hexagonal V$_{2}$AlC (0001)/hexagonal Si$_{3}$N$_{4}$ (10$\bar{1}$0) interface, lattice match 2
functional: r2SCAN+rVV10 with HSE06 band edges
remark: this method failed a lab check: a barrier's change between two metals on one substrate
barrier height Φ$_{Bn}$: 3.09 eV
barrier height Φ$_{Bp}$: 2.70 eV

Fm-3m Ir(111) on Imm2 SrSi6N8(010)
functional: r2SCAN+rVV10 with HSE06 band edges
remark: this method failed a lab check: a barrier's change between two metals on one substrate
barrier height Φ$_{Bn}$: 3.22 eV
barrier height Φ$_{Bp}$: 1.22 eV

tetragonal MoO$_{2}$ (100)/hexagonal AlN (11$\bar{2}$0) interface
functional: r2SCAN+rVV10 with HSE06 band edges
remark: this method failed a lab check: a barrier's change between two metals on one substrate
barrier height Φ$_{Bn}$: 3.41 eV
barrier height Φ$_{Bp}$: 2.23 eV

cubic Fe (110)/cubic MgAl$_{2}$O$_{4}$ (110) interface
functional: r2SCAN+rVV10 with HSE06 band edges
remark: this method failed a lab check: a barrier's change between two metals on one substrate
barrier height Φ$_{Bn}$: 3.02 eV
barrier height Φ$_{Bp}$: 4.25 eV

monolayer WS2 on Zn(0001)
functional: r2SCAN+rVV10 with HSE06 band edges
remark: this method failed a lab check: a barrier's change between two contacts, against spectra
barrier height Φ$_{Bn}$: 0.624 eV
barrier height Φ$_{Bp}$: 1.44 eV

cubic Co$_{2}$FeAl (111)/cubic CaF$_{2}$ (111) interface
functional: r2SCAN+rVV10 with HSE06 band edges
remark: this method failed a lab check: a barrier's change between two metals on one substrate
barrier height Φ$_{Bn}$: 2.23 eV
barrier height Φ$_{Bp}$: 7.27 eV

cubic YZn (110)/cubic CaO (100) interface
functional: r2SCAN+rVV10 with HSE06 band edges
remark: this method failed a lab check: a barrier's change between two metals on one substrate
barrier height Φ$_{Bn}$: 0.971 eV
barrier height Φ$_{Bp}$: 4.34 eV

NbSe$_{2}$/1L GaSe contact
functional: r2SCAN+rVV10 with HSE06 band edges
remark: this method failed a lab check: a barrier's change between two contacts, against spectra
barrier height Φ$_{Bn}$: 2.13 eV
barrier height Φ$_{Bp}$: 0.859 eV